formula, space group, case, functional, result
Pb2SiC, R3m, at 1 GPa, r2SCAN meta-GGA, lattice parameter along the a axis 3.373 Å; cell length c 52.15 Å; density 8.814 g cm⁻³; nearest-neighbor distance averaged over all atoms 2.371 Å; distance from silicon to the closest atom in its first coordination shell 1.771 Å; distance from silicon to the furthest atom in its first coordination sphere 2.003 Å
rhombohedral Ga₇P₂AsSb₄, "R3m, rhombohedral", -, r2SCAN meta-GGA, lattice parameter along the a axis 4.160 Å; cell length c 71.35 Å; density 5.180 g cm⁻³; nearest-neighbor distance averaged over all atoms 2.486 Å
orthorhombic ordered Sc₃Al₀.₅Ga₀.₅O, "Fmmm, orthorhombic", -, r2SCAN meta-GGA, lattice parameter along the a axis 6.566 Å; length of lattice vector b 8.470 Å; cell length c 12.20 Å; density 3.900 g cm⁻³; nearest-neighbor distance averaged over all atoms 2.355 Å; distance from gallium to the closest atom in its first coordination shell 3.034 Å
hexagonal LuCo₃CuC, "P6/mmm, hexagonal", uniaxial [0001] strain of +0.8%, r2SCAN meta-GGA, lattice parameter along the a axis 4.935 Å; cell length c 6.669 Å; density 10.09 g cm⁻³; nearest-neighbor distance averaged over all atoms 2.170 Å; distance from lutetium to the closest atom in its first coordination shell 2.789 Å; distance from lutetium to the furthest atom in its first coordination sphere 3.334 Å